Calculated properties

Calculations on holes in the valence band of B1 rubidium fluoride with HSE06 + spin-orbit coupling yield a Seebeck coefficient at 300 K and a carrier concentration of 1e+18 cm⁻³ of 883 μV/K, a Seebeck coefficient at 300 K and a carrier concentration of 1e+19 cm⁻³ of 685 μV/K, a Seebeck coefficient at 300 K and a carrier concentration of 1e+20 cm⁻³ of 487 μV/K and a Seebeck coefficient at 300 K and a carrier concentration of 1e+21 cm⁻³ of 295 μV/K. Calculations on monoclinic Fe₂VP₃O₁₂ (space group C2/c) with r2SCAN+U yield an rms displacement u_rms of Fe along [100] at T = 298 K of 0.068 Å, an RMS atomic displacement (Fe, b axis, 298 K) of 0.078 Å, a u_rms of Fe along c at 298 K of 0.071 Å, an rms displacement u_rms of V along [100] at T = 298 K of 0.065 Å, an RMS atomic displacement (V, b axis, 298 K) of 0.073 Å and a u_rms of V along c at 298 K of 0.065 Å. Calculations on conduction electrons in double perovskite CaSr₂TeO₆ with HSE06 + spin-orbit coupling yield a peak thermoelectric power factor per relaxation time at 300 K of 2.8 ×10¹⁰ W/(m K² s), a peak thermoelectric power factor per relaxation time at 600 K of 9.4 ×10¹⁰ W/(m K² s) and a peak thermoelectric power factor per relaxation time at 900 K of 19 ×10¹⁰ W/(m K² s). Calculations on holes in the valence band of orthorhombic VSr₂N₃ (space group Cmce) with HSE06 + spin-orbit coupling yield a Seebeck coefficient at 900 K and a carrier concentration of 1e+18 cm⁻³ of 716 μV/K, a Seebeck coefficient at 900 K and a carrier concentration of 1e+19 cm⁻³ of 518 μV/K, a Seebeck coefficient at 900 K and a carrier concentration of 1e+20 cm⁻³ of 321 μV/K and a Seebeck coefficient at 900 K and a carrier concentration of 1e+21 cm⁻³ of 135 μV/K. Calculations on tetragonal HgCuAgSiSe₄ (space group I4̄) with DFT-r2SCAN yield a mean force-constant self-term for Ag of 52 N/m, a mean force-constant self-term for Cu of 62 N/m, a mean force-constant self-term for Hg of 54 N/m, a mean force-constant self-term for Si of 211 N/m and a mean force-constant self-term for Se of 130 N/m. With r2SCAN + spin-orbit coupling, we obtain for holes in the valence band of monoclinic Ge(SO₄)₂ (germanium(IV) sulfate) (space group C2/c) (remark: The holes are so heavy that they may hop rather than move in bands, which the calculation assumes) a Seebeck coefficient at 600 K and a carrier concentration of 1e+18 cm⁻³ of 874 μV/K, a Seebeck coefficient at 600 K and a carrier concentration of 1e+19 cm⁻³ of 675 μV/K, a Seebeck coefficient at 600 K and a carrier concentration of 1e+20 cm⁻³ of 477 μV/K and a Seebeck coefficient at 600 K and a carrier concentration of 1e+21 cm⁻³ of 280 μV/K. Calculations on tetragonal TiP₂S₈ (space group P4̄n2) with r2SCAN+rVV10 yield a vibrational Helmholtz energy A_vib at 50 K of 51 meV atom⁻¹, a vibrational Helmholtz energy A_vib at 100 K of 48 meV atom⁻¹, a vibrational Helmholtz energy A_vib at 200 K of 34 meV atom⁻¹, a vibrational Helmholtz energy A_vib at 298 K of 12 meV atom⁻¹, a vibrational Helmholtz energy A_vib at 600 K of -96 meV atom⁻¹ and a vibrational Helmholtz energy A_vib at 1000 K of -296 meV atom⁻¹. Calculations on orthorhombic CuNiSc (space group Cmcm) with DFT-r2SCAN yield a phonon energy at 50% accumulation of the 77 K electrical resistivity of 14 meV. With DFT-r2SCAN, we obtain for tetragonal Al₃CuAs₂Se₂ (space group P4̄m2) a u_rms of Cu along c at 298 K of 0.134 Å, an rms thermal displacement of Cu atoms normal to the c axis at 298 K of 0.129 Å, a u_rms of Al along c at 298 K of 0.096 Å, an rms thermal displacement of Al atoms normal to the c axis at 298 K of 0.093 Å, a u_rms of As along c at 298 K of 0.090 Å and an rms thermal displacement of As atoms normal to the c axis at 298 K of 0.086 Å. Calculations on monoclinic FeSrTeO₆ (space group C2) (temperature: 600 K) with r2SCAN+U yield an a-axis lattice thermal conductivity of a single 100 nm grain of 3.2 W m-1 K-1, a lattice contribution to the thermal conductivity along b within one grain of size 100 nm of 3.0 W m-1 K-1 and a lattice contribution to the thermal conductivity along c within one grain of size 100 nm of 1.6 W m-1 K-1. Calculations on monoclinic CaSr₅Te₆ (space group C2/m) with r2SCAN+rVV10 yield an rms atomic displacement of strontium per Cartesian direction at 298 K of 0.109 Å, an rms atomic displacement of calcium per Cartesian direction at 298 K of 0.116 Å and an rms atomic displacement of tellurium per Cartesian direction at 298 K of 0.105 Å. Calculations on orthorhombic NiVP (space group Pnma) with DFT-r2SCAN yield an rms atomic displacement of vanadium per Cartesian direction at 0 K of 0.040 Å, an rms atomic displacement of nickel per Cartesian direction at 0 K of 0.039 Å and an rms atomic displacement of phosphorus per Cartesian direction at 0 K of 0.042 Å.